DFT results

At the DFT (LDA) level, anatase TiO2:Y,H (1 Y replacing Ti, 1 interstitial H, 8-formula-unit cell) (lowest-energy config. found, stress σ = 0, s.g. P1, ideal anatase axes a ≤ b) (remark: not checked against measurements) shows an a of 3.727 Å, a cell length b of 3.745 Å, a unit cell parameter c of 10.043 Å, a cell volume divided by the number of formula units of 35.04 Å3 and a largest deviation of α, β or γ from 90° of 1.1 deg.

At the DFT (PBEsol) level, h-BN-like Zn0.67Mg0.33O with 12.5% Ga and 6.25% compensating vacancies on the cation sublattice, constrained to be planar (fully relaxed, single Zn23Mg16Ga6O48 SQS) (remark: not checked against measurements) shows a lattice constant a of 3.441 Å and a c lattice parameter of 4.322 Å.

At the DFT (r2SCAN) level, Ce-doped polar orthorhombic HfO2 (Pca2₁) with Ce on 12.5% of cation sites ((111) film, -2% epitaxial strain, one Hf28Ce4O64 SQS supercell) (remark: not checked against measurements) shows a lattice constant a of 5.237 Å, a b-axis length of 5.054 Å and a c lattice parameter of 5.100 Å.

At the DFT (r2SCAN) level, polar orthorhombic ZrO2 (space group 29) with cation-site Sc at 6.25% and compensating O vacancies on 1.56% of the O sublattice ((001) film, +2% epitaxial strain, one Zr30Sc2O63 SQS supercell) (remark: not checked against measurements) shows a lattice constant a of 5.382 Å, a b-axis length of 5.172 Å and a c lattice parameter of 5.052 Å.